Calculated properties

P grain-boundary diffusion in the (10$\bar{1}$3)[1$\bar{2}$10] symmetric tilt GB of HCP Ru was studied in r²SCAN (remark: this method missed its lab check), where its migration energy of the P–vacancy pair on Ru sites along [1$\bar{2}$10] equals 1.89 eV, its migration energy of the P–vacancy pair on Ru sites along [30$\bar{3}$$\bar{2}$] equals 2.82 eV, its migration energy of the P interstitial or interstitialcy along [1$\bar{2}$10] equals 2.55 eV and its migration energy of the P interstitial or interstitialcy along [30$\bar{3}$$\bar{2}$] equals 3.76 eV.